Relaxed structures from a DFT study of N on O's site near the interface of Al2O3 on GaN(0001)

They can include metastable forms and reference structures, such as a clean host or a free molecule. Learned potentials proposed many of the starting structures, and made any amorphous part.

A periodic cell (Al52Ga75H4N76O78, net moment 1 μB), relaxed in r2SCAN:
285
Lattice="11.4785 0 0 -0.4415 11.47 0 -0.3313 -0.3754 23.6772" pbc="T T T"
N 0.786 10.095 0.044
N 8.736 2.465 0.122
N 2.52 4.014 0.051
N 10.934 4.799 0.129
N 7.854 5.509 0.051
N 6.532 0.178 0.238
N 0.33 1.696 0.196
N 4.738 6.277 0.187
N 6.955 8.561 0.157
N 3.892 9.37 0.191
N 1.673 7.07 0.259
N 10.028 7.843 0.32
N 9.144 10.9 0.303
Ga 5.153 1.492 0.677
Ga 2.156 2.211 0.693
Ga 7.352 3.751 0.686
Ga 4.299 4.472 0.746
Ga 2.537 10.635 0.749
Ga 10.472 3.02 0.773
Ga 1.218 5.242 0.788
Ga 9.564 6.009 0.819
Ga 6.549 6.754 0.781
Ga 3.47 7.579 0.829
Ga 0.333 8.362 0.842
Ga 5.658 9.832 0.827
Ga 10.961 11.347 0.804
Ga 8.29 0.744 0.862
Ga 8.67 9.094 0.903
N 5.185 1.443 2.67
N 2.113 2.208 2.671
N 10.506 2.977 2.726
N 7.399 3.733 2.687
N 4.305 4.492 2.715
N 1.228 5.265 2.74
N 6.531 6.788 2.743
N 2.54 10.624 2.713
N 10.957 11.378 2.746
N 8.288 0.697 2.787
N 9.613 6.016 2.769
N 3.435 7.564 2.765
N 0.354 8.331 2.777
N 8.722 9.092 2.823
N 5.647 9.854 2.765
Ga 3.43 0.94 3.341
Ga 5.639 3.219 3.332
Ga 6.507 0.185 3.366
Ga 0.358 1.703 3.361
Ga 8.732 2.491 3.374
Ga 2.549 3.981 3.362
Ga 10.947 4.752 3.393
Ga 7.843 5.501 3.372
Ga 4.762 6.272 3.362
Ga 1.672 7.041 3.4
Ga 10.06 7.802 3.4
Ga 6.955 8.567 3.411
Ga 3.867 9.357 3.374
Ga 0.797 10.112 3.406
Ga 9.183 10.887 3.399
N 6.527 0.172 5.315
N 3.426 0.93 5.304
N 0.356 1.692 5.323
N 8.755 2.469 5.33
N 5.649 3.221 5.297
N 2.547 3.982 5.326
N 7.861 5.511 5.326
N 4.766 6.282 5.321
N 3.871 9.346 5.325
N 9.199 10.873 5.344
N 10.956 4.746 5.351
N 1.672 7.034 5.352
N 10.074 7.796 5.353
N 6.976 8.576 5.353
N 0.792 10.097 5.351
Ga 8.304 0.675 5.944
Ga 5.192 1.439 5.935
Ga 4.32 4.493 5.937
Ga 5.64 9.856 5.95
Ga -0.074 -0.088 5.989
Ga 2.113 2.202 5.977
Ga 10.522 2.964 5.99
Ga 7.415 3.73 5.951
Ga 1.234 5.255 6.005
Ga 9.624 6.013 5.984
Ga 6.538 6.784 5.958
Ga 3.44 7.557 5.961
Ga 0.355 8.312 5.997
Ga 8.758 9.084 5.971
Ga 2.553 10.62 5.974
N -0.051 -0.102 7.943
N 8.322 0.658 7.889
N 5.189 1.427 7.879
N 2.111 2.203 7.942
N 7.428 3.722 7.9
N 4.323 4.497 7.889
N 9.629 6 7.944
N 6.557 6.792 7.906
N 3.442 7.555 7.915
N 8.787 9.078 7.92
N 5.644 9.853 7.892
N 2.548 10.61 7.924
N 10.54 2.956 7.957
N 1.235 5.254 7.983
N 0.364 8.299 7.955
Ga 6.543 0.175 8.502
Ga 8.755 2.436 8.53
Ga 5.649 3.207 8.487
Ga 4.784 6.284 8.508
Ga 7 8.6 8.5
Ga 3.879 9.345 8.546
Ga 3.431 0.919 8.562
Ga 0.366 1.662 8.626
Ga 2.58 3.977 8.575
Ga 10.939 4.744 8.628
Ga 7.858 5.503 8.565
Ga 1.695 7.046 8.601
Ga 10.082 7.774 8.592
Ga 0.804 10.073 8.615
Ga 9.217 10.871 8.562
N 6.546 0.2 10.426
N 5.65 3.193 10.412
N 4.807 6.294 10.442
N 7.027 8.649 10.429
N 3.406 0.915 10.513
N 8.763 2.429 10.461
N 7.828 5.495 10.533
N 3.877 9.352 10.491
N 9.255 10.88 10.504
N 0.366 1.63 10.62
N 2.616 3.981 10.557
N 10.932 4.744 10.638
N 1.722 7.035 10.588
N 10.086 7.736 10.551
N 0.815 10.012 10.583
Ga 5.669 9.903 11.031
Ga 5.2 1.426 11.065
Ga 10.483 2.905 11.141
Ga 7.402 3.672 11.053
Ga 4.428 4.509 11.061
Ga 1.281 5.249 11.132
Ga 6.55 6.865 11.062
Ga 3.514 7.569 11.129
Ga 8.806 9.114 11.074
Ga 8.306 0.645 11.161
Ga 2.135 2.2 11.2
Ga 2.555 10.602 11.203
Ga 9.537 6.008 11.288
Ga 0.354 8.237 11.257
Ga -0.487 11.277 11.292
H 8.334 0.537 12.69
O 7.326 3.203 12.84
O 6.606 7.454 12.814
O 5.379 10.06 12.841
O 5.012 1.504 12.897
O 4.977 4.588 12.886
O 3.929 7.445 12.931
O 9.124 9.031 12.916
O 1.796 2.493 13.046
O 1.252 5.195 13.016
O 10.382 2.969 13.068
O 8.979 6.171 13.139
O -0.226 10.783 13.11
O 2.571 10.876 13.064
O 0.207 7.92 13.183
Al 8.171 7.758 13.641
Al 5.613 3.014 13.729
Al 0.468 3.662 13.744
Al 4.493 6.015 13.822
Al 5.314 8.513 13.812
Al 4.243 11.123 13.819
Al 8.71 2.864 13.896
Al 0.562 6.454 14.096
Al 10.608 9.287 14.057
Al 1.183 11.169 14.31
Al 2.675 2.346 14.59
O 10.983 5.065 14.654
O 8.667 1.295 14.754
O 7.092 8.739 14.844
O 4.194 3.101 14.918
Al 9.265 5.711 14.917
O 4.254 9.53 14.922
O 5.345 7.044 14.979
O 5.558 0.476 15.108
O 9.707 7.597 15.092
O 2.991 0.707 15.225
O 0.459 0.864 15.2
O 6.685 2.928 15.216
O 8.859 4.02 15.173
O 0.742 9.68 15.23
N 3.595 5.514 15.281
O 9.533 10.299 15.273
Al 10.193 0.573 15.365
O 1.279 3.277 15.376
Al 7.046 1.177 15.656
O 7.614 5.998 15.848
O 1.003 6.418 15.891
Al 8.034 9.735 15.97
Al 6.617 7.45 16.167
Al 7.379 4.22 16.297
Al 0.017 4.963 16.407
Al 4.475 0.955 16.498
Al 4.166 4.111 16.514
Al 2.649 6.465 16.493
Al 4.091 9.239 16.611
O 7.278 11.142 16.624
Al 0.611 2.034 16.704
O 10.306 1.577 16.82
O 2.612 8.214 16.837
Al 1.053 9.193 16.875
O 10.014 5.824 16.971
Al 9.669 7.581 16.982
O 8.059 8.352 17.09
O 6.13 1.499 17.267
O 3.737 2.479 17.274
O 5.805 4.54 17.283
O 5.345 8.118 17.341
O -0.586 8.785 17.442
O 3.957 10.809 17.459
O 0.148 3.659 17.569
O 2.998 5.181 17.657
O 8.495 3.868 17.755
Al 7.091 0.395 18.129
O 1.48 1.396 18.122
Al 9.471 2.464 18.065
O 1.571 9.889 18.485
Al 9.072 5.369 18.691
O 8.462 1.19 18.798
Al 3.346 2.381 18.99
O 9.661 7.214 18.992
Al 5.838 4.656 19.103
Al 5.052 7.699 19.059
Al 10.269 9.31 19.079
Al 1.527 0.012 19.218
O 5.877 10.791 19.275
O -0.642 11.031 19.252
Al 0.288 3.488 19.435
Al 2.863 5.343 19.445
O 4.623 6.036 19.425
O 1.552 6.665 19.392
O 3.712 8.812 19.426
O 8.679 10.121 19.354
Al 4.052 10.665 19.352
O 10.539 2.21 19.481
O 3.385 0.644 19.606
O 2.127 3.626 19.564
O 10.647 4.952 19.555
Al 9.856 0.5 19.69
O 4.83 3.286 19.693
O 7.486 5.211 19.669
Al 1.901 8.462 19.654
Al -0.265 6.686 19.867
O 6.482 8.106 19.936
Al 7.105 9.694 19.872
O 0.071 8.537 20.096
O 1.558 -0.265 21.135
O 2.991 5.215 21.332
O 3.943 10.624 21.32
O 9.325 0.636 21.421
O 6.72 2.063 21.362
O 0.474 3.605 21.363
O 2.011 8.645 21.471
O 3.433 2.297 21.588
Al 5.246 2.951 21.572
O 8.918 3.867 21.585
O 5.778 4.783 21.583
Al 7.564 5.14 21.63
O 10.762 6.354 21.601
O 7.232 9.767 21.641
Al 3.158 0.477 21.682
O 8.002 6.927 21.723
Al 2.214 3.644 21.802
O 4.816 7.659 21.753
O 10.004 9.276 21.775
Al 0.45 9.602 21.777
Al 8.332 2.139 21.914
Al 10.562 4.538 21.917
Al 6.614 8.079 21.894
Al 4.462 5.915 22.005
Al 3.639 9.009 22.012
Al 9.595 7.547 22.18
Al 8.748 10.49 22.164
H 6.24 -0.221 22.894
H -0.025 1.306 22.852
H 1.345 6.724 22.917
N 3.084 0.516 23.656
N 5.263 2.872 23.671

A periodic cell (Al52Ga75H4N76O78, charge +1), relaxed in r2SCAN:
285
Lattice="11.4785 0 0 -0.4415 11.47 0 -0.3313 -0.3754 23.6772" pbc="T T T"
N 7.861 5.5 0.043
N 0.792 10.09 0.035
N 8.738 2.46 0.108
N 2.524 4.005 0.082
N 10.951 4.79 0.118
N 6.538 0.175 0.23
N 0.335 1.69 0.187
N 4.749 6.266 0.167
N 1.684 7.064 0.248
N 6.964 8.555 0.151
N 3.905 9.367 0.189
N 10.045 7.834 0.287
N 9.153 10.89 0.282
Ga 5.157 1.486 0.667
Ga 2.157 2.194 0.695
Ga 7.353 3.741 0.667
Ga 4.31 4.471 0.744
Ga 2.543 10.628 0.736
Ga 8.299 0.735 0.842
Ga 10.473 3.013 0.758
Ga 1.222 5.245 0.791
Ga 9.576 6.008 0.796
Ga 6.554 6.752 0.766
Ga 3.482 7.575 0.809
Ga 0.342 8.359 0.823
Ga 5.669 9.83 0.819
Ga 10.965 11.339 0.789
Ga 8.684 9.084 0.878
N 5.185 1.444 2.663
N 2.112 2.203 2.67
N 10.504 2.975 2.715
N 7.397 3.731 2.674
N 4.307 4.492 2.712
N 1.228 5.266 2.739
N 6.531 6.789 2.731
N 2.541 10.624 2.706
N 10.955 11.377 2.736
N 8.289 0.695 2.773
N 9.614 6.018 2.751
N 3.438 7.564 2.751
N 0.355 8.332 2.764
N 8.725 9.093 2.805
N 5.65 9.857 2.76
Ga 3.433 0.937 3.336
Ga 5.642 3.216 3.327
Ga 6.51 0.187 3.361
Ga 0.355 1.699 3.352
Ga 8.73 2.486 3.362
Ga 2.549 3.977 3.353
Ga 10.944 4.75 3.38
Ga 7.843 5.5 3.354
Ga 4.764 6.274 3.352
Ga 1.674 7.045 3.387
Ga 10.061 7.804 3.383
Ga 6.958 8.57 3.399
Ga 3.87 9.358 3.364
Ga 0.797 10.113 3.395
Ga 9.182 10.886 3.39
N 6.518 0.183 5.312
N 3.423 0.937 5.298
N 0.348 1.694 5.312
N 8.741 2.471 5.32
N 5.643 3.225 5.291
N 2.539 3.984 5.315
N 10.943 4.749 5.336
N 7.848 5.518 5.308
N 4.758 6.291 5.308
N 1.663 7.043 5.338
N 10.063 7.809 5.336
N 6.966 8.588 5.343
N 3.866 9.357 5.318
N 0.783 10.107 5.342
N 9.186 10.883 5.34
Ga 5.183 1.449 5.944
Ga 7.406 3.739 5.948
Ga 4.312 4.501 5.923
Ga 6.528 6.797 5.947
Ga 3.43 7.569 5.948
Ga 11.39 -0.08 5.989
Ga 8.288 0.684 5.957
Ga 2.102 2.203 5.971
Ga 10.508 2.964 5.975
Ga 1.224 5.261 5.985
Ga 9.61 6.026 5.961
Ga 0.343 8.323 5.984
Ga 8.745 9.095 5.969
Ga 5.632 9.871 5.954
Ga 2.543 10.632 5.971
N -0.072 -0.093 7.944
N 8.295 0.668 7.907
N 5.175 1.449 7.889
N 2.098 2.201 7.932
N 10.521 2.95 7.934
N 7.418 3.738 7.895
N 4.315 4.511 7.867
N 9.608 6.021 7.909
N 6.543 6.812 7.891
N 3.427 7.573 7.896
N 0.348 8.313 7.937
N 8.767 9.091 7.917
N 5.632 9.88 7.9
N 2.534 10.63 7.919
N 1.219 5.259 7.955
Ga 8.742 2.449 8.541
Ga 5.641 3.231 8.499
Ga 2.574 3.976 8.546
Ga 4.77 6.3 8.488
Ga 6.981 8.615 8.513
Ga 3.865 9.363 8.539
Ga 6.515 0.2 8.551
Ga 3.424 0.931 8.586
Ga 0.353 1.67 8.634
Ga 10.905 4.745 8.575
Ga 7.847 5.524 8.558
Ga 1.678 7.055 8.575
Ga 10.066 7.786 8.584
Ga 0.792 10.085 8.612
Ga 9.198 10.88 8.576
N 5.638 3.252 10.419
N 4.785 6.321 10.411
N 6.99 8.668 10.44
N 6.491 0.247 10.491
N 3.398 0.931 10.537
N 8.743 2.449 10.474
N 2.604 3.98 10.506
N 10.869 4.744 10.54
N 7.817 5.532 10.516
N 10.067 7.753 10.53
N 3.852 9.377 10.477
N 9.222 10.889 10.518
N 0.351 1.643 10.627
N 1.696 7.033 10.556
N 0.803 10.026 10.571
Ga 1.22 5.219 10.998
Ga 7.396 3.719 11.052
Ga 4.386 4.554 11.07
Ga 6.517 6.871 11.073
Ga 3.485 7.591 11.089
Ga 8.773 9.115 11.092
Ga 5.633 9.923 11.062
Ga 8.28 0.67 11.178
Ga 5.152 1.52 11.164
Ga 2.126 2.221 11.222
Ga 10.473 2.932 11.151
Ga 0.332 8.25 11.247
Ga 2.537 10.619 11.212
Ga 9.536 6.023 11.281
Ga -0.511 11.282 11.3
H 8.313 0.596 12.709
O 1.01 5.038 12.813
O 6.605 7.398 12.827
O 4.814 1.925 12.931
O 7.327 3.36 12.867
O 4.823 4.767 12.896
O 3.917 7.498 12.878
O 9.078 8.979 12.916
O 5.344 9.998 12.874
O 1.838 2.488 13.056
O 10.386 3.002 13.081
O 9.044 6.136 13.132
O 0.199 7.891 13.139
O -0.244 10.736 13.089
O 2.562 10.844 13.09
Al 5.617 3.296 13.739
Al 8.161 7.684 13.672
Al 0.486 3.61 13.806
Al 5.319 8.388 13.815
Al 8.723 2.9 13.892
Al 4.069 6.037 13.914
Al 0.805 6.411 13.913
Al 4.173 10.891 13.934
Al 10.573 9.228 14.064
Al 1.137 11.168 14.309
Al 2.822 2.427 14.554
O 8.648 1.326 14.745
N 2.435 6.209 14.75
O -0.299 5.25 14.846
Al 9.335 5.737 14.923
O 6.982 8.637 14.852
O 5.526 0.471 15.011
O 4.125 3.606 14.99
O 5.139 6.868 15.026
O 4.251 9.414 14.968
O 9.649 7.629 15.101
O 0.407 0.812 15.166
O 3.027 0.763 15.219
O 6.658 2.974 15.221
O 8.979 4.014 15.188
O 0.711 9.657 15.232
O 9.446 10.252 15.213
Al 10.138 0.508 15.369
O 1.34 3.168 15.377
Al 7.019 1.169 15.593
O 7.529 5.942 15.645
Al 7.969 9.65 15.95
Al 6.521 7.331 16.133
Al 7.46 4.221 16.293
Al 4.491 0.843 16.499
Al 0.606 1.972 16.648
Al -0.181 5.051 16.648
Al 2.373 6.474 16.562
O 7.255 11.101 16.563
Al 4.334 3.978 16.727
Al 4.051 9.149 16.658
O 10.313 1.419 16.857
O 2.553 8.22 16.856
Al 0.972 9.149 16.897
O 9.705 5.823 16.962
O 0.718 6.447 17.045
Al 9.627 7.61 17.03
O 7.971 8.274 17.084
O 6.136 1.442 17.206
O 3.803 2.377 17.27
O 5.314 8.043 17.34
O 5.918 4.532 17.361
O 10.766 8.917 17.432
O -0.049 3.535 17.521
O 3.229 5.209 17.459
O 3.963 10.751 17.451
O 8.493 3.816 17.779
Al 9.559 2.461 18.035
Al 7.139 0.378 18.083
O 1.504 1.395 18.118
O 1.558 9.873 18.486
Al 9.052 5.361 18.7
O 8.482 1.196 18.772
Al 3.286 2.323 18.959
O 9.699 7.228 19
Al 5.067 7.677 19.062
Al 10.263 9.304 19.12
Al 1.522 -0.011 19.219
Al 5.887 4.641 19.189
O 5.895 10.799 19.248
O -0.637 11.021 19.319
Al 0.298 3.465 19.4
O 2.121 3.67 19.367
Al 2.93 5.314 19.39
O 4.653 6.014 19.445
O 3.744 8.815 19.424
O 8.673 10.125 19.358
Al 4.081 10.657 19.352
O 10.556 2.192 19.518
O 10.693 4.955 19.466
O 1.691 6.644 19.503
O 3.391 0.613 19.602
Al 9.852 0.5 19.683
O 4.798 3.278 19.665
O 7.526 5.212 19.706
Al 1.942 8.448 19.655
Al -0.185 6.665 19.801
O 6.494 8.099 19.935
Al 7.101 9.695 19.866
O 0.114 8.506 20.075
O 1.574 -0.268 21.145
O 6.721 2.08 21.348
O 0.528 3.617 21.323
O 3.047 5.126 21.314
O 3.977 10.627 21.326
O 9.315 0.629 21.418
Al 5.232 2.942 21.544
O 5.805 4.766 21.543
O 2.036 8.664 21.477
O 3.408 2.286 21.563
O 8.953 3.859 21.583
Al 7.598 5.132 21.641
O 10.788 6.324 21.555
O 7.232 9.761 21.638
Al 3.166 0.461 21.672
O 8.018 6.921 21.727
O 10.023 9.265 21.739
O 4.828 7.646 21.75
Al 0.471 9.597 21.758
Al 8.341 2.133 21.89
Al 2.23 3.637 21.864
Al 10.601 4.526 21.904
Al 6.629 8.07 21.881
Al 4.479 5.897 21.975
Al 3.664 9.009 22.007
Al 9.63 7.526 22.133
Al 8.758 10.477 22.138
H -0.016 1.294 22.843
H 6.24 -0.228 22.885
H 1.349 6.715 22.904
N 3.092 0.512 23.654
N 5.259 2.866 23.656

A periodic cell (Al52Ga75H4N76O78, charge +1), relaxed in r2SCAN:
285
Lattice="11.4785 0 0 -0.4415 11.47 0 -0.3313 -0.3754 23.6772" pbc="T T T"
N 7.867 5.499 0.047
N 0.799 10.092 0.039
N 8.741 2.457 0.11
N 2.529 3.999 0.096
N 10.955 4.793 0.122
N 6.543 0.172 0.237
N 0.34 1.69 0.194
N 4.759 6.265 0.172
N 1.69 7.062 0.25
N 6.97 8.553 0.155
N 3.912 9.365 0.198
N 10.054 7.835 0.274
N 9.162 10.887 0.284
Ga 5.164 1.486 0.68
Ga 2.163 2.189 0.708
Ga 7.358 3.74 0.676
Ga 2.549 10.626 0.747
Ga 8.305 0.732 0.847
Ga 10.476 3.014 0.76
Ga 4.317 4.468 0.751
Ga 1.226 5.242 0.797
Ga 9.581 6.01 0.796
Ga 6.561 6.751 0.775
Ga 3.488 7.571 0.814
Ga 0.347 8.359 0.824
Ga 5.676 9.828 0.828
Ga 10.971 11.34 0.796
Ga 8.693 9.081 0.877
N 5.185 1.443 2.675
N 2.111 2.201 2.68
N 10.499 2.975 2.719
N 7.396 3.731 2.683
N 4.308 4.492 2.719
N 1.226 5.265 2.744
N 6.53 6.79 2.739
N 2.54 10.623 2.715
N 10.952 11.378 2.742
N 8.286 0.694 2.779
N 9.61 6.02 2.752
N 3.437 7.564 2.756
N 0.352 8.334 2.765
N 8.722 9.093 2.806
N 5.649 9.857 2.768
Ga 3.432 0.936 3.347
Ga 5.641 3.216 3.338
Ga 6.508 0.186 3.373
Ga 0.351 1.701 3.358
Ga 8.726 2.485 3.372
Ga 2.549 3.976 3.358
Ga 10.938 4.751 3.38
Ga 7.841 5.5 3.362
Ga 4.763 6.273 3.359
Ga 1.671 7.045 3.387
Ga 10.056 7.805 3.385
Ga 6.956 8.57 3.407
Ga 3.87 9.358 3.372
Ga 0.794 10.115 3.399
Ga 9.177 10.886 3.396
N 6.508 0.182 5.326
N 3.417 0.939 5.309
N 0.339 1.7 5.317
N 8.73 2.47 5.333
N 5.636 3.224 5.303
N 2.535 3.984 5.319
N 10.929 4.75 5.335
N 7.838 5.517 5.318
N 4.751 6.291 5.315
N 1.653 7.045 5.337
N 10.047 7.81 5.337
N 3.858 9.36 5.326
N 0.775 10.114 5.344
N 9.171 10.886 5.347
N 6.953 8.591 5.353
Ga 4.307 4.502 5.932
Ga 3.421 7.57 5.947
Ga 11.376 -0.075 5.987
Ga 8.274 0.684 5.974
Ga 5.176 1.449 5.959
Ga 2.094 2.204 5.978
Ga 10.497 2.967 5.981
Ga 7.397 3.739 5.963
Ga 1.212 5.258 5.975
Ga 9.6 6.025 5.966
Ga 6.52 6.798 5.957
Ga 0.328 8.329 5.973
Ga 8.73 9.097 5.974
Ga 5.621 9.874 5.972
Ga 2.536 10.634 5.977
N -0.099 -0.081 7.94
N 8.267 0.67 7.93
N 5.161 1.45 7.908
N 2.085 2.205 7.94
N 10.504 2.955 7.941
N 7.403 3.739 7.916
N 4.307 4.514 7.879
N 1.198 5.253 7.938
N 9.591 6.02 7.916
N 6.526 6.817 7.905
N 3.408 7.574 7.895
N 0.318 8.326 7.92
N 8.739 9.097 7.923
N 5.61 9.884 7.926
N 2.523 10.636 7.929
Ga 5.625 3.229 8.518
Ga 2.559 3.987 8.543
Ga 4.752 6.307 8.492
Ga 1.642 7.054 8.531
Ga 6.959 8.62 8.53
Ga 6.489 0.204 8.589
Ga 3.409 0.939 8.599
Ga 0.336 1.677 8.633
Ga 8.731 2.449 8.557
Ga 10.893 4.748 8.581
Ga 7.829 5.529 8.57
Ga 10.04 7.792 8.572
Ga 3.841 9.357 8.551
Ga 0.769 10.099 8.588
Ga 9.176 10.882 8.583
N 5.622 3.245 10.446
N 4.76 6.339 10.424
N 8.739 2.446 10.493
N 2.593 4.002 10.5
N 7.795 5.538 10.535
N 1.627 7.037 10.483
N 10.029 7.761 10.52
N 6.96 8.672 10.466
N 3.814 9.348 10.504
N 0.772 10.058 10.538
N 9.193 10.888 10.526
N 6.445 0.248 10.551
N 3.376 0.941 10.56
N 0.334 1.649 10.624
N 10.861 4.747 10.556
Ga 1.199 5.227 11.005
Ga 3.406 7.547 11.049
Ga 7.39 3.715 11.054
Ga 4.375 4.566 11.072
Ga 6.491 6.873 11.089
Ga 8.747 9.115 11.106
Ga 5.591 9.91 11.094
Ga 8.259 0.668 11.196
Ga 5.103 1.538 11.217
Ga 2.097 2.248 11.216
Ga 10.477 2.939 11.173
Ga 0.296 8.286 11.165
Ga 2.504 10.616 11.195
Ga -0.096 -0.175 11.291
Ga 9.53 6.027 11.281
H 8.305 0.571 12.728
O 7.355 3.299 12.868
O 4.943 4.804 12.86
O 1.138 5.217 12.856
O 3.291 7.146 12.886
O 6.52 7.426 12.854
O 9.058 8.928 12.927
O 5.216 9.937 12.904
O 4.695 2.031 13.012
O 1.855 2.608 13.029
O 10.45 3.067 13.086
O 9.02 6.12 13.124
O 0.336 8.022 13.063
O -0.293 10.754 13.086
O 2.511 10.822 13.07
Al 1.562 6.825 13.521
Al 5.692 3.341 13.726
Al 8.133 7.634 13.695
Al 8.803 2.898 13.863
Al 0.553 3.797 13.89
Al 5.37 8.444 13.935
Al 10.576 9.192 14.047
Al 4.074 10.904 14.005
Al 4.052 5.797 14.061
Al 1.107 11.153 14.267
Al 2.95 2.445 14.434
O 8.694 1.343 14.747
O -0.304 5.057 14.938
Al 9.437 5.712 14.883
O 6.973 8.651 14.887
O 5.606 0.417 14.991
O 4.131 3.854 14.956
N 2.444 6.157 14.983
O 5.091 6.9 14.974
O 4.177 9.388 15.008
O 3.158 0.746 15.127
O 9.674 7.613 15.092
O 0.461 0.804 15.166
O 8.903 4.028 15.151
O 0.737 9.657 15.226
O 9.471 10.242 15.202
O 6.602 2.97 15.253
Al 10.183 0.5 15.363
O 1.488 3.126 15.382
Al 7.064 1.171 15.589
O 7.49 5.963 15.604
Al 8.008 9.649 15.969
Al 6.522 7.326 16.167
Al 7.459 4.239 16.28
Al 4.557 0.834 16.484
Al 0.675 1.982 16.622
O 7.312 11.107 16.571
Al 4.339 4.022 16.742
Al -0.216 5.021 16.692
Al 4.005 9.122 16.712
Al 2.271 6.445 16.76
O 10.37 1.4 16.852
O 2.495 8.201 16.924
Al 0.955 9.203 16.91
O 9.657 5.805 16.951
Al 9.642 7.589 17.035
O 7.979 8.261 17.087
O 6.17 1.422 17.205
O 3.848 2.387 17.205
O 0.63 6.393 17.268
O 5.29 8.006 17.346
O 5.926 4.574 17.37
O 10.756 8.931 17.423
O -0.026 3.498 17.533
O 3.977 10.75 17.451
O 3.232 5.194 17.556
O 8.506 3.79 17.765
Al 9.61 2.453 18.021
Al 7.182 0.373 18.088
O 1.575 1.39 18.1
O 1.571 9.898 18.491
Al 9.049 5.343 18.698
O 8.518 1.199 18.77
Al 3.27 2.305 18.892
O 9.708 7.219 18.986
Al 5.076 7.671 19.088
Al 10.276 9.3 19.124
Al 1.541 0 19.233
Al 5.897 4.639 19.204
O 5.919 10.801 19.247
O -0.617 11.019 19.323
Al 0.31 3.46 19.419
O 2.128 3.64 19.394
O 3.761 8.829 19.411
O 8.688 10.124 19.356
Al 4.105 10.671 19.362
O 10.59 2.174 19.524
O 10.693 4.934 19.456
Al 2.968 5.276 19.455
O 4.679 6.015 19.497
O 3.419 0.623 19.606
O 4.784 3.285 19.648
O 1.759 6.637 19.552
Al 9.873 0.499 19.69
O 7.538 5.199 19.71
Al -0.15 6.646 19.742
Al 1.962 8.45 19.657
O 6.512 8.1 19.935
Al 7.12 9.695 19.873
O 0.137 8.488 20.045
O 1.591 -0.256 21.15
O 6.725 2.076 21.341
O 0.536 3.618 21.337
O 3.071 5.098 21.346
O 3.996 10.628 21.331
O 9.324 0.626 21.421
Al 5.234 2.935 21.544
O 5.82 4.753 21.547
O 10.805 6.32 21.526
O 2.049 8.683 21.475
O 3.431 2.279 21.595
O 8.963 3.854 21.587
Al 7.61 5.126 21.65
O 7.252 9.757 21.643
Al 3.186 0.464 21.684
O 8.031 6.917 21.726
O 10.046 9.265 21.722
O 4.839 7.65 21.751
Al 0.487 9.607 21.763
Al 8.344 2.129 21.892
Al 2.239 3.616 21.881
Al 10.61 4.531 21.907
Al 6.644 8.068 21.89
Al 4.501 5.894 21.98
Al 3.676 9.013 22.02
Al 9.652 7.519 22.115
Al 8.777 10.474 22.142
H -0.009 1.295 22.849
H 6.243 -0.229 22.892
H 1.353 6.709 22.906
N 3.1 0.507 23.666
N 5.269 2.864 23.666
